Computed values

We ran HSE06 with spin–orbit coupling on electrons as charge carriers in Cs4Sb2O5 (space group Cm) and found that its highest power factor normalised by the relaxation time at room temperature is 14 ×10¹⁰ W/(m K² s), its highest power factor normalised by the relaxation time at 600 K is 31 ×10¹⁰ W/(m K² s) and its highest power factor normalised by the relaxation time at 900 K is 40 ×10¹⁰ W/(m K² s). When PrCrTeO6 (space group P-31c) is calculated with r2SCAN+U (remark: 4f levels left out), the E above hull is 0.0 meV per atom, the D_calc is 5.81 g/cm^3, the total magnetization excluding 4f moments is 0.00 μB per formula unit and the formation energy per atom including spin-orbit coupling is -2.353 eV atom⁻¹.